First-principles data

crystal & symmetry & theory & net moment [μB/atom] \\
\hline
CaYTe2 & P4/nmm & r2SCAN+rVV10 & 0.00 \\
HgCu₂Rb₄O₄ & Pbam & r2SCAN+U & 0.00 \\